When Mo2Ni3P (P4332) is calculated with r2SCAN+rVV10, the work of adhesion to Zn(0001) (r2SCAN+rVV10) is 3.17 J m⁻² and the ratio of work of adhesion to work of cohesion for the interface with Zn(0001) (DFT, r2SCAN+rVV10) is 2.67.

We ran r2SCAN+rVV10 on Ni20Zr6P13 (P-6) and found that its work of adhesion to Zn(0001) (r2SCAN+rVV10) is 2.36 J m⁻².

We ran r2SCAN+rVV10 on TiTaVCr3 (R3m) (partner: Zn(0001)) and found that its work of adhesion to Zn(0001) (r2SCAN+rVV10) is 3.96 J m⁻² and its ratio of work of adhesion to work of cohesion for the interface with Zn(0001) (DFT, r2SCAN+rVV10) is 3.33.

We ran r2SCAN+rVV10 on Ni3W2P (P6_3/mmc) (partner: Zn(0001)) and found that its work of adhesion to Zn(0001) (r2SCAN+rVV10) is 3.41 J m⁻².

We ran r2SCAN+rVV10 on AlRe6Zr6Si5 (P-6) (partner: Zn(0001)) and found that its work of adhesion to Zn(0001) (r2SCAN+rVV10) is 3.60 J m⁻² and its ratio of work of adhesion to work of cohesion for the interface with Zn(0001) (DFT, r2SCAN+rVV10) is 3.03.

When WC-type VN (P-6m2) (partner: Zn(0001)) is calculated with r2SCAN+rVV10, the work of adhesion to Zn(0001) (r2SCAN+rVV10) is 2.08 J m⁻², the ratio of work of adhesion to work of cohesion for the interface with Zn(0001) (DFT, r2SCAN+rVV10) is 1.75 and the Zn(0001) interface energy σ_int from r2SCAN+rVV10 is 2.50 J m⁻².

We ran r2SCAN+rVV10 on δ-Cr and found that its work of adhesion to Zn(0001) (r2SCAN+rVV10) is 3.86 J m⁻² and its ratio of work of adhesion to work of cohesion for the interface with Zn(0001) (DFT, r2SCAN+rVV10) is 3.24.

We ran r2SCAN+rVV10 on TaNb6W3 (P21/m) and found that its work of adhesion to Zn(0001) (r2SCAN+rVV10) is 3.28 J m⁻² and its ratio of work of adhesion to work of cohesion for the interface with Zn(0001) (DFT, r2SCAN+rVV10) is 2.75.

We ran r2SCAN+rVV10 on Zr5Si4 (P41212) and found that its work of adhesion to Zn(0001) (r2SCAN+rVV10) is 2.18 J m⁻² and its ratio of work of adhesion to work of cohesion for the interface with Zn(0001) (DFT, r2SCAN+rVV10) is 1.83.

We ran r2SCAN+rVV10 on WN (Pm-3m) (partner: Zn(0001), face: (1 1 1)) and found that its work of adhesion to Zn(0001) (r2SCAN+rVV10) is 1.59 J m⁻², its ratio of work of adhesion to work of cohesion for the interface with Zn(0001) (DFT, r2SCAN+rVV10) is 1.34 and its Zn(0001) interface energy σ_int from r2SCAN+rVV10 is 2.14 J m⁻².